With binary-encounter-Bethe (BEB) theory on G0W0 levels//ωB97X-D3(BJ), we obtain for gaseous PtMe2(cod) (name: (1,5-cyclooctadiene)dimethylplatinum) (remark: not checked against measurements) an electron-impact ionization rate coefficient (Maxwellian electrons, kT = 2 eV) of 1.6e-15 m³/s, an electron-impact ionization rate coefficient (Maxwellian electrons, kT = 3 eV) of 1e-14 m³/s, an electron-impact ionization rate coefficient (Maxwellian electrons, kT = 5 eV) of 5.9e-14 m³/s and an electron-impact ionization rate coefficient (Maxwellian electrons, kT = 10 eV) of 2.8e-13 m³/s.
With optB88-vdW//rev-vdW-DF2, we obtain for the reaction SiH3N(CH3)2* → SiH2N(CH3)2* + H* on Si-terminated C54-TiSi2(111) precovered with 3.9 (Cp) per nm² (slab area 1.82 × 10⁻¹⁴ cm² per cell) (remark: the same calculation in rev-vdW-DF2 missed its lab check on clean surfaces' barriers; it may split as it lands; the layer has a lower arrangement that the search missed; getting through the layer probably has a higher barrier) an activation barrier from the adsorbed reactant of 0.76 eV.
With r2SCAN+rVV10//rev-vdW-DF2, we obtain for the reaction SiH3Cl* → SiH3* + Cl* on Si-terminated MnP-type RhSi(011) (axes b < a < c) precovered with 4.4 PF3 per nm² (slab area 1.58 × 10⁻¹⁴ cm² per cell) (remark: the same calculation in rev-vdW-DF2 missed its lab check on clean surfaces' barriers; it binds differently on the clean surface; the clean surface's value is doubtful) an energy of the transition state less that on the clean surface, both relative to the gas of 1.68 eV.
Calculations on antipolar o-HfO2 (Pbca) with 12.5% Sc cation substitution compensated by 3.12% vacancies on the O sublattice (epitaxially strained to the (001) plane of the polar phase at -2% biaxial strain, in its own lowest-energy orientation, single Hf28Sc4O62 SQS) with LDA (remark: not checked against measurements) yield an energy relative to the polar Pca21 film of -38.3 meV per formula unit.
With PBEsol, we obtain for the band of the Si-N stretch of NH bonded to Hf and Si (one mode per cell) at the reacting site after the step N-H* + Hf(NMe2)4 → N-Hf(NMe2)3* + HNMe2 on β-Si3N4(0001) with 6.0 NH2 and 6.0 NH per nm² (1.5 nm² cell) (remark: not checked against measurements; the product may have lower forms) an infrared intensity (per cell, field normal to the surface) of 82 km/mol.
With HSE06, we obtain for phosphorus incorporated on the carbon sublattice adjacent to phosphorus incorporated on the silicon sublattice in 4H-CSi (4H polytype, charge +1, spin 1/2, on the hexagonal site of C and the quasi-cubic site of Si, about Cs symmetry, nucleus: C with 4 Si at 1.88 to 1.89 Å, 4.49 Å from the atom with the most spin, mean of 2 alike) (remark: this charge is never the stable one) an isotropic ¹³C hyperfine coupling a of 18.1 MHz, an axial ¹³C hyperfine coupling b (A∥ = a + 2b) of 0.73 MHz, a net spin on the atom (in its Voronoi cell) of 0.009 electrons, a net s spin on the atom (in its PAW sphere) of 0.003 electrons and a net p spin on the atom (in its PAW sphere) of 0.004 electrons.
Calculations on the ligand transfer F* + AlCl(CH3)2 → Cl* + AlF(CH3)2, which hands Cl to a top Hf atom (originally bonded to 6 F) on (-111) HfF4 (periodic surface cell, 1.78 nm² in area) with r2SCAN+rVV10 yield a Bader charge of the reacting Hf atom at the transition state of 2.85 e, a Bader charge of the reacting F atom at the transition state of -0.84 e, a Bader charge of the reacting Al atom at the transition state of 2.43 e and a Bader charge of the reacting Cl atom at the transition state of -0.68 e.
With r2SCAN ΔSCF on r2SCAN+rVV10 geometries, we obtain for a Ta atom (bonded to 5 N, and to O of the surface) of intact adsorbed Ta(NMe2)5 on dried amorphous SiO2, with strained, exposed Si and 1.4 free OH per nm² (coverage 0.69 per nm²) (remark: not checked against measurements; one small patch, and a learned potential made the glass; the surface is metastable, as it has a lower form; at best metastable, as a reacted form is lower; less sure for a transition metal in a compound) a core-level Ta 4f7/2 binding-energy shift (relative to Ta bonded to 5 N in gaseous Ta(NMe2)5) of 1.98 eV, an initial-state part of the Ta 4f7/2 shift (relative to Ta bonded to 5 N in gaseous Ta(NMe2)5) of 2.65 eV and a final-state (screening) part of the Ta 4f7/2 shift (relative to Ta bonded to 5 N in gaseous Ta(NMe2)5) of -0.67 eV.
With B2GP-PLYP-D3(BJ)//ωB97X-D3(BJ), we obtain for the gas-phase dissociative ionization e⁻ + Hf(iPr)(NMe2)3 → Hf(iPr)(NMe2)2 + NMe2⁺ (rearranged) + 2 e⁻ (remark: not checked against measurements) a thermochemical threshold energy at 0 K of 10.10 eV.
With RPBE on rescaled rev-vdW-DF2 geometries, we obtain for Ru substituting for one Ni atom at a depth of 1.4 Å in Al-terminated NiAl(100) (remark: the same calculation in rev-vdW-DF2 missed its lab check on pure metals) a segregation energy (from the like site 4.3 Å deep, negative if this site is favored) of -0.26 eV.
With RPBE//r2SCAN+rVV10, we obtain for the removal of one surface atom as NH3(g) on (10-10) surface of GaN, capped with one OH per top-layer Ga and one H per top-layer N, after uptake of 6.1 HCl per nm² (periodic surface cell, 0.99 nm² in area) (remark: not checked against measurements; a rebuilt layer, which a real surface needn't reach; an upper bound) a removal energy (at the easiest site found, with any ligands taken from the surface) of 0.51 eV.
Calculations on cleavage on the (001) plane of PdSi [Pnma] (MnP-type cell with c > a > b, cleaved at a 0.89 Å layer spacing, leaving Si atoms topmost on each face) with PBEsol on rescaled r2SCAN geometries (remark: not checked against measurements) yield a relaxed work of separation (both faces together, in the 1×1 cell) of 3.64 J/m², a rigid work of separation (both faces together, unrelaxed) of 3.83 J/m² and a peak traction (in rigid separation, estimated at r2SCAN's peak opening) of 25.4 GPa.
Calculations on CH2* on hfac-precovered Ir(111) (1.9 hfac/nm²) (1.61 nm² cell, hfac: hexafluoroacetylacetonate) with rev-vdW-DF2 yield a net Bader charge on the adsorbate of -0.15 e, a work function change on adsorption of -0.07 eV and a highest harmonic wavenumber of the adsorbate of 2988 cm-1.
Calculations on a single Ru adatom on one-layer MoTe2 with rev-vdW-DF2 (remark: the same calculation in r2SCAN+rVV10 missed its lab check on metal adatoms; the adatom is metastable, as it's lower once it enters or rearranges the surface) yield an adsorption energy from the free atom (negative if bound) of -3.014 eV.
Calculations on GB diffusion of Mg in the Σ5 (210)[001] symmetric tilt GB of fcc Al with RPBE (remark: the same calculation in r2SCAN missed its lab check) yield an energy of the substitutional Mg above the most stable state of Mg there of 0.00 eV, an energy of the pair of substitutional Mg and a vacancy on Al sites above the most stable state of Mg there of 0.16 eV and an energy of the Mg interstitial or interstitialcy above the most stable state of Mg there of 0.16 eV.
Calculations on an O atom (bonded to 2 In and 1 Ga; 2.77 Å from the defect) at interstitial H (charge -1; as a hydroxyl; nearest metals Ga at 2.4 Å, In at 2.8 Å, In at 3.0 Å, In at 3.2 Å and Ga at 3.2 Å) in a-InGaZnO (In:Ga:Zn = 3:2:1) with HSE06 on r2SCAN geometries (remark: such values missed their lab check; a learned potential made the glass; it may ionize in a larger cell; metals trap two of the electrons, and in HSE06 such forms are almost never as stable as charge +1; includes a lasting rearrangement of the glass) yield a quadrupole coupling C_Q of ¹⁷O of 5.64 MHz.
With r2SCAN, we obtain for (Ca, Nb)-codoped w-GaN with Ca on 25% and Nb on 12.5% of cation sites (zero stress, single Ga30Ca12Nb6N48 SQS, homogeneous polarization switching via the nonpolar h-BN-like phase) (remark: the same calculation in r2SCAN+rVV10 missed its lab check; real films switch at far lower fields) an intrinsic coercive field from the path's steepest slope (forward) of 23.0 MV/cm and an intrinsic coercive field from the path's steepest slope (backward) of 23.2 MV/cm.
With DD-r2SCAN, we obtain for boron incorporated on the aluminum sublattice adjacent to zirconium incorporated on the aluminum sublattice in AlN (lowest-energy configuration for each charge state) (remark: not checked against measurements) a relaxation volume (charge -1, Fermi level at the valence band top) of 5.0 Å³, a relaxation volume (charge -1, Fermi level at the conduction band bottom) of -2.0 Å³, a slope of the formation energy with tensile biaxial strain in the (001) plane (charge -1, Fermi level at the valence band top) of -290 meV/%, a slope of the formation energy with tensile strain under uniaxial stress along [100] (charge -1, Fermi level at the valence band top, minimum over orientations) of -152 meV/% and a slope of the formation energy with tensile strain under uniaxial stress along [100] (charge -1, Fermi level at the valence band top, maximum over orientations) of -6 meV/%.
Calculations on the reaction Co(acac)3* → Co(CH3C(O)CHC(CH2)O)(acac)2* + H* on Co/Si-terminated CoSi(100) precovered with 5.1 Cl per nm² (1.56 nm² cell, acac: acetylacetonate) with harmonic transition-state theory on optB88-vdW//rev-vdW-DF2 (remark: the same calculation in rev-vdW-DF2 missed its lab check on clean surfaces' barriers; may be too fast, as any rise to the separated fragments isn't counted) yield a log10 of the forward rate constant in s⁻¹ (200 °C) of -8.7, a log10 of the forward rate constant in s⁻¹ (300 °C) of -5.8, a log10 of the forward rate constant in s⁻¹ (400 °C) of -3.7 and a log10 of the reaction probability per collision from the gas (300 °C, if the layer doesn't block it) of -16.9.
Calculations on gallium incorporated on the indium sublattice adjacent to an indium vacancy defect in bixbyite In2O3 [Ia-3] (lowest-energy configuration for each charge state) with DD-r2SCAN (remark: not checked against measurements) yield a relaxation volume (charge -1, Fermi level at the valence band top) of -8.0 Å³, a relaxation volume (charge -1, Fermi level at the conduction band bottom) of -13.7 Å³, a slope of the formation energy with tensile biaxial strain in the (001) plane (charge -1, Fermi level at the valence band top, minimum over orientations) of 38 meV/%, a slope of the formation energy with tensile biaxial strain in the (001) plane (charge -1, Fermi level at the valence band top, maximum over orientations) of 185 meV/%, a slope of the formation energy with tensile strain under uniaxial stress along [110] (charge -1, Fermi level at the valence band top, minimum over orientations) of 1 meV/% and a slope of the formation energy with tensile strain under uniaxial stress along [110] (charge -1, Fermi level at the valence band top, maximum over orientations) of 119 meV/%.
Calculations on an O atom (bonded to 3 Ga at 1.85 to 1.94 Å) in amorphous In-Ga mixed oxide with a molar In-to-Ga ratio of 1:5 (non-defective cell, melt-quench realization 6) with HSE06 on r2SCAN geometries (remark: such values missed their lab check; a learned potential made the glass) yield a quadrupole coupling C_Q of ¹⁷O of 6.62 MHz.
Calculations on In replacing Si near the interface of Si3N4 on Si(001) (3.9 Å from interface 1 on the Si side) with TASK (remark: one site in one model; one charge is only metastable; the same calculation in HSE06 missed its lab check) yield a transition level above valence band of Si (+1/0) of -0.16 eV and a transition level above valence band of Si (+1/-1) of -0.06 eV.
With RPBE//rev-vdW-DF2, we obtain for the elementary step HCOOH* ⟶ COOH* + H* on a Ru(10-15) surface precovered with 4-isopropyltoluene at 0.6 nm⁻² (1.69 nm² cell, cymene: p-cymene) (remark: not checked against measurements; an adsorbed state may be short-lived; the search may have missed a lower arrangement of the layer) a reaction energy (each species adsorbed separately) of -0.64 eV.
With HISS, we obtain for near-interface Zn_Al in an a-Al2O3/a-InGaZn4O7 stack (5.1 Å deep in the a-Al2O3 layer measured from interface 2, bonded to 5 O) (remark: one site in one model; includes a wider rearrangement of the stack; involves a charge at which the stack's own anions bond to each other; not converged with the cell's size; the same calculation in HSE06 missed its lab check) a transition level above valence band of amorphous InGaZn4O7 (+1/-1) of 2.11 eV.
Calculations on the reaction Si-O + CH3OH → Si-OCH3 + H-O of one molecule with one Si-O bond in organosilicate glass (SiCOH) with 25% of its bridges as Si-CH2-Si (Si32C16O48H32 model) (mean value for 3 representative bonds) with rev-vdW-DF2 on r2SCAN+rVV10 geometries (remark: the same calculation in r2SCAN+rVV10 missed its lab check on reaction energies; the glass is a bond-switching model) yield a reaction energy (from the free gas and the empty glass, negative if favourable) of 1.05 eV.
With binary-encounter-Bethe (BEB) theory on G0W0 levels//ωB97X-D3(BJ), we obtain for gaseous AlHF (name: fluorohydridoaluminium) (remark: not checked against measurements) an electron energy at the peak of the ionization cross section of 72 eV.
With detailed balance with unit sticking on optB88-vdW//rev-vdW-DF2, we obtain for AlHCl2 surface species on a Ni2Al3(10-11) slab with aluminum termination (remark: the same calculation in rev-vdW-DF2 missed its lab check on binding energies) a log10 of the desorption rate constant in s⁻¹ (200 °C) of -8.6, a log10 of the desorption rate constant in s⁻¹ (300 °C) of -4.2 and a log10 of the desorption rate constant in s⁻¹ (400 °C) of -1.1.
Calculations on atomic H adsorbed on Al/Sc-terminated Al3Sc(111) precovered with 10.3 Sc per nm² (1.16 nm² cell) with rev-vdW-DF2 (remark: this method missed its lab check on clean surfaces; the program warned about an electronic state) yield a formation energy (against H2(g)) of -1.05 eV and a change in adsorption energy from the clean surface (positive if weaker) of -0.62 eV.
Calculations on an O atom (bonded to 3 In and 1 Zn; 3.44 Å from the defect) at interstitial H (charge -1; as a hydroxyl; nearest metals In at 2.6 Å, In at 2.7 Å, In at 2.7 Å, In at 3.0 Å and In at 3.1 Å) in a-InGaZnO (In:Ga:Zn = 4:1:1) with HSE06 on r2SCAN geometries (remark: such values missed their lab check; a learned potential made the glass; it may ionize in a larger cell; metals trap two of the electrons, and in HSE06 such forms are almost never as stable as charge +1; the sign means little, as η is near 1) yield a quadrupole coupling C_Q of ¹⁷O of 1.97 MHz.
Calculations on the reaction OH* + AcOH → OAc* + H2O (surface group's replacement) on hydroxyl-covered (0001) face of hexagonal La2O3 with an areal density of 10.0 OH nm⁻² (slab model with a 1.20 nm² lateral cell) with ωB97M-V//r2SCAN+rVV10 (remark: not checked against measurements) yield a reaction energy (from the separated reactants to the separated products, at the best site found) of -1.00 eV.
With r2SCAN+rVV10, we obtain for an α-In2Se3-type monolayer of Al2Te3 (uniform polarization reversal at fixed lattice) (remark: not checked against measurements) a switching barrier of 141.88 meV per 5-atom cell.
With PBEsol, we obtain for Hf0.5Zr0.5O2 in the polar orthorhombic Pca2_1 phase (film orientation (011), biaxial strain 0%, one Hf16Zr16O64 SQS, switching path: uniform, polar ↔ spacer layer swap) (remark: the same calculation in r2SCAN+rVV10 missed its lab check; real films switch at far lower fields) an intrinsic coercive field from the path's steepest slope (forward) of 14.1 MV/cm and an intrinsic coercive field from the path's steepest slope (backward) of 14.1 MV/cm.